DFT results

aqueous cleavage of the Si-O bond of Si(OPO(OH)2)(OSiH3)2-OSiH3 (a cluster model of SiO2) by H3PO4, 3 additional explicit H₂O, etchant at 1 mol L⁻¹, associative reaction path
functional: ωB97M-V/C-PCM//B3LYP-D4
remark: this method missed its lab check
Gibbs energy of the reactant complex relative to the separated reactants (25 °C): 0.8 kJ/mol
Gibbs energy of the first intermediate relative to the separated reactants (adduct, 25 °C): 19.1 kJ/mol
Gibbs energy of the second intermediate relative to the separated reactants (adduct, 25 °C): 31.9 kJ/mol
Gibbs energy of the third intermediate relative to the separated reactants (adduct, 25 °C): 21.6 kJ/mol
Gibbs energy of the third transition state relative to the separated reactants (Si-O breaks, 25 °C): 28.7 kJ/mol
Gibbs energy of the product complex relative to the separated reactants (25 °C): 3.4 kJ/mol

aqueous reaction of water with the SiGe model cluster Si(GeH$_{3}$)$_{2}$F-GeH$_{3}$ that breaks the Si–Ge bond, 3 additional explicit water molecules, pure water, associative mechanism
functional: PBE0-D3(BJ)/SMD//B3LYP-D4
remark: this method missed its lab check
Gibbs energy of the reactant complex relative to the separated reactants (25 °C): 23.0 kJ/mol
Gibbs energy of the first transition state relative to the separated reactants (Si-O forms and 2 H transfers, 25 °C): 67.5 kJ/mol
Gibbs energy of the first intermediate relative to the separated reactants (adduct, 25 °C): 68.2 kJ/mol
Gibbs energy of the second transition state relative to the separated reactants (Si-Ge breaks, 25 °C): 83.3 kJ/mol
Gibbs energy of the second intermediate relative to the separated reactants (with the bond broken and a new group on the center, 25 °C): 67.6 kJ/mol
Gibbs energy of the third transition state relative to the separated reactants (2 H transfers, 25 °C): 64.6 kJ/mol

aqueous cleavage of the Sn-O bond of Sn(OH)3-OGa(OH)2(H2O) (a cluster model of an oxide of In, Ga, Zn or Sn, such as IGZO or ITO) by acid hydrolysis with H3O⁺, hydrolysis in 1 M etchant with 3 extra explicit solvent waters
functional: LC-ωPBE-D3(BJ)/SMD//B3LYP-D4
remark: this method missed its lab check; includes the metal's uptake of water; the metal may hold too few waters; forms with a further bridge, which can be much lower, were left out
Gibbs energy of the reactant complex relative to the separated reactants (25 °C): -61.1 kJ/mol
Gibbs energy of the transition state relative to the separated reactants (Sn-O breaks and H transfer, 25 °C): -20.2 kJ/mol
Gibbs energy of the product complex relative to the separated reactants (25 °C): -53.7 kJ/mol

hydrolytic Si–F bond cleavage by aqueous acid (H$_{3}$O⁺) in the Si(SiH$_{3}$)$_{3}$–F cluster model of halogen-etched Si, 1 M etchant, +3 explicit H2O, direct reaction, no adduct formed
functional: ωB97M-V/C-PCM//B3LYP-D4
remark: this method missed its lab check; probably too high, as the hydronium must stay beside the bond
Gibbs energy of the reactant complex relative to the separated reactants (25 °C): 43.4 kJ/mol
Gibbs energy of the product complex relative to the separated reactants (25 °C): 73.9 kJ/mol

aqueous cleavage of the Si-O bond of Si(OH)2(O⁻)-OSiH3 (a cluster model of SiO2 in an alkali) by OH⁻, 3 additional explicit H₂O, etchant at 1 mol L⁻¹, associative reaction path
functional: PBE0-D3(BJ)/SMD//B3LYP-D4
remark: this method missed its lab check; continuum solvation is poor at so high a charge
Gibbs energy of the reactant complex relative to the separated reactants (25 °C): -2.2 kJ/mol
Gibbs energy of the first transition state relative to the separated reactants (Si-O forms, 25 °C): 58.9 kJ/mol
Gibbs energy of the intermediate relative to the separated reactants (adduct, 25 °C): 42.7 kJ/mol
Gibbs energy of the second transition state relative to the separated reactants (Si-O breaks, 25 °C): 43.9 kJ/mol
Gibbs energy of the product complex relative to the separated reactants (25 °C): -10.3 kJ/mol

HBr-mediated Mo–O bond scission in the MoO$_{3}$ model cluster MoO$_{2}$(OH)-OMoO$_{2}$OH in water, reactants plus 3 explicit H2O, preformed etchant complex conc. 1 M, incoming group attaches to the metal first
functional: ωB97M-V/SMD//B3LYP-D4
remark: this method missed its lab check; includes the metal's uptake of water; the metal may hold too few waters; forms with a further bridge, which can be much lower, were left out
Gibbs energy of the reactant complex relative to the separated reactants (25 °C): 6.8 kJ/mol
Gibbs energy of the first transition state relative to the separated reactants (Mo-Br forms, 25 °C): 26.6 kJ/mol
Gibbs energy of the intermediate relative to the separated reactants (with the bond whole and a new group other than water on the metal, 25 °C): 21.3 kJ/mol
Gibbs energy of the product complex relative to the separated reactants (25 °C): 37.4 kJ/mol

the aqueous cleavage of the Ge-H bond of GeH(GeH3)2-H (a cluster model of germanium) by water (helped by NH3), 3 further explicit waters, etchant at 1 mol/L, direct path with no adduct
functional: ωB97M-V/SMD//B3LYP-D4
remark: this method missed its lab check
Gibbs energy of the reactant complex relative to the separated reactants (25 °C): 25.9 kJ/mol
Gibbs energy of the transition state relative to the separated reactants (Ge-O forms, Ge-H breaks and H transfer, 25 °C): 149.1 kJ/mol
Gibbs energy of the product complex relative to the separated reactants (25 °C): 25.5 kJ/mol

aqueous cleavage of the Si-H bond of SiH(SiH3)2-H (a cluster model of silicon) by acid hydrolysis with H3O⁺, 1 M etchant, +3 explicit H2O, direct reaction, no adduct formed
functional: LC-ωPBE-D3(BJ)/SMD//B3LYP-D4
remark: this method missed its lab check; probably too high, as the hydronium must stay beside the bond
Gibbs energy of the reactant complex relative to the separated reactants (25 °C): 32.3 kJ/mol
Gibbs energy of the transition state relative to the separated reactants (Si-O forms, Si-H breaks and 2 H transfers, 25 °C): 139.4 kJ/mol
Gibbs energy of the product complex relative to the separated reactants (25 °C): 4.3 kJ/mol